According to r²SCAN+D3(BJ), orthorhombic gallium indium selenide GaInSe3 (Cmc21, #36) has a hole effective mass (harmonic mean over directions) of 0.630 mₑ.
At the HSE06 level, monoclinic ordered Mg0.5Zn0.5S (Cm, #8) shows a hole effective mass (harmonic mean over directions) of 0.535 mₑ.
According to vdW-DF3-opt1, trigonal InGeTe3 (P-31m, #162) (remark: doubtful: the gap is so narrow that the bands may be inverted) has a hole effective mass (harmonic mean over directions) of 0.232 mₑ.
According to PBEsol, triclinic ordered Ta0.5Nb1.5S5 (P1, #1) (remark: doubtful: the gap is so narrow that the bands may be inverted) has a hole effective mass (harmonic mean over directions) of 0.708 mₑ.
According to r²SCAN+rVV10, an atomically thin sheet of monoclinic ordered WS1.5Se0.5 (Cm, #8) (2-layer) has a hole effective mass (harmonic mean over directions) of 1.119 mₑ.
At the LDA level, tetragonal Cs2MoOCl5 (I4mm, #107) shows a hole effective mass (harmonic mean over directions) of 2.880 mₑ and a largest on-site spin moment of 0.786 Bohr magnetons.
According to TM, monoclinic BaPbSrCaTe4 (P2/m, #10) has a hole effective mass (harmonic mean over directions) of 0.562 mₑ and a formation energy referenced to the P2/m phases of Ba2SrCaTe4 and Pb2SrCaTe4 of 22.61 meV/atom.
At the PBEsol level, tetragonal AlAsS4 (I-4, #82) (remark: doubtful) shows a hole effective mass (harmonic mean over directions) of 1.185 mₑ.
According to vdW-DF2, monoclinic CdGa2GeO6 (C2/c, #15) (remark: doubtful) has a hole effective mass (harmonic mean over directions) of 7.796 mₑ.
According to PBEsol, rhombohedral Ca4N2ClI (R-3m, #166) has a hole effective mass (harmonic mean over directions) of 0.565 mₑ, a VRH shear modulus G of 38.98 GPa, a Young's modulus (Voigt–Reuss–Hill average) of 96.04 GPa, an elastic stiffness c11 of 127.8 GPa and an elastic stiffness c12 of 36.94 GPa.
At the r²SCAN level, tetragonal Be2GeSiAs4 (I-4, #82) shows a hole effective mass (harmonic mean over directions) of 0.219 mₑ, a VRH shear modulus G of 60.70 GPa, a Young's modulus (Voigt–Reuss–Hill average) of 145.6 GPa, an elastic stiffness c11 of 140.5 GPa, an elastic stiffness c12 of 50.83 GPa and an elastic stiffness c13 of 50.09 GPa.
According to PBEsol, rhombohedral barium gold nitride Ba2AuN (R-3m, #166) (remark: doubtful) has a hole effective mass (harmonic mean over directions) of 0.437 mₑ.
At the PBEsol level, β-NaFeO2-type MgSnN2 shows a hole effective mass (harmonic mean over directions) of 0.385 mₑ.
At the r²SCAN+rVV10 level, Rb3NbSeSTe2 (Cm) shows a hole effective mass (harmonic mean over directions) of 0.958 mₑ and a formation energy referenced to the Fmm2 phases of Rb3NbSe2Te2 and Rb3NbS2Te2 of -1.082 meV/atom.
At the PBEsol level, ScTaCo2Bi2 (Pmn21) (remark: doubtful) shows a hole effective mass (harmonic mean over directions) of 0.697 mₑ.
At the r²SCAN level, a sheet of SnO2 (P-3m1) (3 layers) (remark: doubtful) shows a hole effective mass (harmonic mean over directions) of 5.352 mₑ.